Al-doped ZnO (P63mc, 1.39% of Zn sites substituted, 5.9×10²⁰ cm⁻³), neutral dopants on a regular lattice, r2SCAN cell of the dopant-free crystal, SOC off / DFT-r2SCAN (remark: not checked against measurements) / shift of the valence band maximum on doping, referenced to the host atomic cores -0.028 eV / Bloch character retained by the valence band edge 96 % / Al character of the VBM 0.0 % / doping-induced conduction band edge shift (aligned at the host cores) -0.027 eV / conduction-band-edge spectral weight after doping 100 % / fraction of the conduction band edge state on aluminum 0.5 %
SnO2 (P42/mnm) doped on the Sn site at an atomic ratio W/(W+Sn) of 4.17% (1.1×10²¹ cm⁻³), neutral dopants on a regular lattice, r2SCAN cell of the dopant-free crystal, SOC off / DFT-r2SCAN (remark: not checked against measurements; dopant states pin the Fermi level, so the carrier count is an estimate) / shift of the valence band maximum on doping, referenced to the host atomic cores -0.043 eV / Bloch character retained by the valence band edge 99 % / W character of the VBM 0.0 % / difference in valence band edge energy between spin channels (minority minus majority) 0.000 eV / doping-induced conduction band edge shift (aligned at the host cores) 0.094 eV / conduction-band-edge spectral weight after doping 82 %
Si3Ge:Al (P-4m2, [Al] = 3.8×10²⁰ cm⁻³, 3.12% of Ge sites), long-range-ordered alloy, regularly spaced neutral dopants, constrained to the pristine r2SCAN cell, no SO coupling / HSE06 on r2SCAN geometries (remark: not checked against measurements) / shift of the valence band maximum on doping, referenced to the host atomic cores 0.090 eV / Bloch character retained by the valence band edge 95 % / Al character of the VBM 1.9 % / doping-induced conduction band edge shift (aligned at the host cores) 0.036 eV / conduction-band-edge spectral weight after doping 98 % / fraction of the conduction band edge state on aluminum 0.5 %
SnO2 (P42/mnm) doped on the O site at an atomic ratio Cl/(Cl+O) of 2.08% (1.1×10²¹ cm⁻³), periodically repeated neutral impurities of C_2v symmetry, r2SCAN lattice of the pure host, spin-orbit coupling not included / TASK on r2SCAN geometries (remark: not checked against measurements; another form is close in energy, and other methods may prefer it) / shift of the valence band maximum on doping, referenced to the host atomic cores -0.022 eV / Bloch character retained by the valence band edge 95 % / Cl character of the VBM 0.9 % / doping-induced conduction band edge shift (aligned at the host cores) -0.043 eV / conduction-band-edge spectral weight after doping 98 % / fraction of the conduction band edge state on chlorine 1.1 %